Crystal, Symmetry, System, Theory, Remark, Emission FWHM at 0 K for hole capture in charge state 0 [eV]
monoclinic hafnium(IV) oxide, "P21/c, monoclinic", "Nb_Hf-V_O pair, O site, CN = 4 (Hf), d_avg = 2.20 Å, M = 0 μB (q = +1), 1 μB (q = 0)", DD-r2SCAN, the host also self-traps holes; such values missed their lab check, 0.50